Within PW91, a Ta₂O₅(010) slab in Cmmm, #65 (19.5-Å-thick slab) is found to have a calculated band gap of 1.0 eV. Experiment gives Ta2O5 (phase not stated) a band gap of 4.0 eV (n-type).
Within PBE, the (100) surface of In2AlSb3 in I-4m2 (6.9 Å film) is found to have a calculated band gap of 0.2 eV.
Within SevenNet-0 (machine-learned potential), Nb₂VSnO₈ in Imm2, #44 is found to have a bulk modulus of 145 GPa.
Mg₂CdZnTe₄ in Cm, #8 was studied in PBE0, where its calculated largest spacing between adjacent energy levels near the Fermi level equals 2.917 eV and its calculated energy of the lowest unoccupied state relative to the highest occupied state equals 2.917 eV.